At the HSE06-D3(BJ)//r2SCAN+rVV10 with a ωB97M-V cluster correction level, the etch step (*O)2SiCl2 + HF(g) → (*O)SiCl2F + *OH (HF breaking the Si-O back bond) on α-quartz SiO2(0001) with 9.7 geminal silanols per nm² (1.44 nm² cell) (remark: not checked against measurements) shows an energy change on adsorption of the intact reactant (negative if bound) of -0.44 eV and a ΔE (separated reactants → product) of 0.11 eV.
According to rev-vdW-DF2//r2SCAN+rVV10, the reaction GeH4(g) + Cl* → H* + GeH3Cl(g) (exchange with a surface group; the two bonds swap partners) at a surface Si atom on chlorine-terminated Si(001)-2×1 surface, in-plane strain −3.0% (positive = tensile) (2.22 nm² cell) (remark: not checked against measurements) has an energy of adsorption before reaction, with negative values for bound states of -0.14 eV, a ΔE_rxn from the separated reactants to the separated products of 0.20 eV and an energy change from separated reactants to products still adsorbed on the surface of 0.47 eV.